fluoroperovskite cesium calcium fluoride by LDA+SOC -> calculated minimum direct energy gap 6.852 eV